| compound | space group | functional | computed band gap [eV] |
|---|---|---|---|
| Y2InGaAl3N7 | Cm | HSE06 hybrid DFT | 2.86 |
| intermetallic ScPdNiGa | #216 | r²SCAN-L | 0.00 |